r2SCAN+rVV10 predicts that a film of half-Heusler LiAlSi(110) on cubic CsBr(110) has a work of separation of 0.484 J/m², a minimum distance across the interface d_min of 2.59 angstrom and an interface dipole potential of 1.56 eV.

r2SCAN+rVV10 with HSE06 band edges gives cubic KCl(100) with a cubic CoSi(100) overlayer, coincidence cell 2 (remark: this method failed a lab check: a barrier's change between two metals on one substrate) an electron Schottky barrier of 2.64 eV and a hole Schottky barrier of 3.95 eV.

r²SCAN predicts that ScZr₂In (No. 139) has a bulk modulus of 87 GPa.

r2SCAN+rVV10 gives a film of cubic CdSe(110) on cubic BaSnO₃(110), coincidence cell 2 a work of separation of 1.16 J/m², a minimum distance across the interface d_min of 2.31 angstrom and an interface dipole potential of 0.333 eV.

r²SCAN gives HfTi₃ (No. 194) a density ρ of 7.19 g/cm^3, a decomposition energy (negative if stable) of 44 meV/atom, a cohesive energy of the solid of 5.07 eV per atom and an electronic density of states at the Fermi level N(E_F) of 0.88 per eV per atom.

r2SCAN+rVV10 with HSE06 band edges predicts that triclinic Ca₂V₂O₇(001) with an orthorhombic NbB(001) overlayer (remark: this method failed a lab check: a barrier's change between two metals on one substrate) has an electron Schottky barrier of 0.692 eV and a hole Schottky barrier of 3.82 eV.

r2SCAN+rVV10 gives a film of orthorhombic PtSi(011) on hexagonal WC(101̄0), coincidence cell 2 a work of separation of 2.68 J/m², a minimum distance across the interface d_min of 1.82 angstrom and a contact potential difference Φ(PtSi) − Φ(WC) of -0.441 eV.

r2SCAN+rVV10 predicts that a film of cubic Ca₃SnO(100) on cubic CaO(100) has a work of separation of 0.969 J/m², a minimum distance across the interface d_min of 2.29 angstrom and an interface dipole potential of 0.838 eV.

HSE06 with r2SCAN's spin-orbit shift gives ZnPS3 on MoS2 a calculated energy gap of MoS₂ of 2.07 eV and a calculated energy gap of ZnPS₃ of 3.43 eV.

r²SCAN gives the (101̄2) surface of Mn₅Ge₃ (No. 193) a surface formation energy of 1.1 J/m².

r2SCAN+rVV10 predicts that F-43m TmNiSb(100) on Pm-3m BaSnO3(100) has a work of separation of 2.00 J/m², a minimum distance across the interface d_min of 1.90 angstrom and an interface dipole potential of 0.503 eV.

r2SCAN+rVV10 with HSE06 band edges predicts that tetragonal BiOF(001) with a L12-ordered CuAu₃(100) overlayer (remark: this method failed a lab check: a barrier's change between two metals on one substrate) has an electron Schottky barrier of 1.07 eV and a hole Schottky barrier of 3.14 eV.

r2SCAN+rVV10 predicts that monolayer PbI2 on ZrTe2 has an unrelaxed separation energy per unit area of 0.182 J/m², an interfacial spacing of 3.69 angstrom, a contact work function of 5.03 eV and a sheet-induced vacuum level shift of -0.0954 eV.

r2SCAN+rVV10 predicts that a film of tetragonal SrO₂(001) on rhombohedral AlF₃(011̄2) has a work of separation of 0.374 J/m², a minimum distance across the interface d_min of 2.53 angstrom and an interface dipole potential of 0.0172 eV.

r2SCAN+rVV10 gives the Ag(001)/Al-terminated 211 MAX-structured Ta₂AlC(0001) interface a work of separation of 2.59 J/m², an interfacial work of adhesion (bounded above by 2γ of the metal) of 2.59 J/m², an angle of contact of 0 deg and an interfacial separation of 2.06 angstrom.

r2SCAN+rVV10 predicts that a film of rhombohedral YI₃(0001) on monoclinic MgGeO₃(110) has a work of separation of 0.211 J/m², a minimum distance across the interface d_min of 3.05 angstrom and an interface dipole potential of -0.328 eV.

r²SCAN predicts that the (110) surface of LiNi4Zn8 (I4/mmm) (no spin) has a surface formation energy of 1.5 J/m².

r2SCAN+rVV10 with HSE06 band edges predicts that C2221 Y3TaO7(110) on P63mc ZnS(10-10) [4H polytype] has a valence band offset E_v(Y₃TaO₇) − E_v(ZnS) of -1.40 eV and a conduction band offset E_c(Y₃TaO₇) − E_c(ZnS) of 0.224 eV.

r2SCAN+rVV10 gives a film of hexagonal HfB₂(101̄1) on cubic MgRh₂O₄(110) a minimum distance across the interface d_min of 1.40 angstrom and an interface dipole potential of -0.0257 eV.

r2SCAN+rVV10 with HSE06 band edges predicts that the monoclinic Ga₂O₃(100)/monoclinic SrGa₄O₇(100) interface has a valence band offset E_v(Ga₂O₃) − E_v(SrGa₄O₇) of -0.914 eV and a conduction band offset E_c(Ga₂O₃) − E_c(SrGa₄O₇) of -1.12 eV.

r2SCAN+rVV10 with HSE06 band edges predicts that the tetragonal SnO(001)/cubic BaO(100) interface has a valence band offset E_v(SnO) − E_v(BaO) of 0.223 eV and a conduction band offset E_c(SnO) − E_c(BaO) of -2.76 eV.

r2SCAN+rVV10 predicts that P6/mmm LaGa2(0001) on P43212 SiO2(100) (remark: this method failed a lab check: work of separation) has a work of separation of 3.27 J/m².

r2SCAN+rVV10 predicts that a film of trigonal CdAs₂O₆(101̄2) on orthorhombic Mg₂SiO₄(010) has a work of separation of 1.79 J/m², a minimum distance across the interface d_min of 1.77 angstrom and an interface dipole potential of 1.44 eV.

r2SCAN+rVV10 predicts that a film of CaFe2O4-type SrY₂O₄(001) on cubic BeSe(100) has a work of separation of 0.301 J/m², a minimum distance across the interface d_min of 2.97 angstrom and an interface dipole potential of 0.0503 eV.